Calculations on TlCuTiS3 [Cmcm] with r²SCAN+rVV10 yield a shear modulus of elasticity of 32 GPa and an E of 80 GPa.

With r²SCAN, we obtain for LaVO4 [P21/c] a shear modulus of elasticity of 42 GPa and an E of 112 GPa.

With GGA-PBEsol, we obtain for Ti2Nb2C3 [R-3m, rhombohedral] a shear modulus of elasticity of 136 GPa and an E of 345 GPa.

Calculations on ordered CdTe0.75S0.25 [P3m1, trigonal] with r²SCAN+rVV10 yield a shear modulus of elasticity of 13 GPa and an E of 36 GPa.

Calculations on Cu4GeO4 [P42/n, tetragonal] with r²SCAN yield a shear modulus of elasticity of 22 GPa and an E of 60 GPa.

Calculations on Rb2MnCl6 [Fm-3m] with r²SCAN yield a shear modulus of elasticity of 9 GPa and an E of 22 GPa.

With r²SCAN, we obtain for SrIn2N2 [R-3m, rhombohedral] a shear modulus of elasticity of 61 GPa and an E of 153 GPa.

With r²SCAN, we obtain for ZrPt2Cu [P4/mmm] a shear modulus of elasticity of 49 GPa and an E of 136 GPa.

With r²SCAN, we obtain for Y2Au2Sn [P42/mnm, tetragonal] a shear modulus of elasticity of 36 GPa and an E of 96 GPa.

Calculations on AgMg2InS4 [Cm, monoclinic] with r²SCAN yield a shear modulus of elasticity of 17 GPa and an E of 47 GPa.

Calculations on CrB-type YGe [Cmcm] with r²SCAN yield a shear modulus of elasticity of 60 GPa and an E of 145 GPa.

Calculations on AgCoF6 [P-1, triclinic] with r²SCAN+U yield a shear modulus of elasticity of 19 GPa and an E of 46 GPa.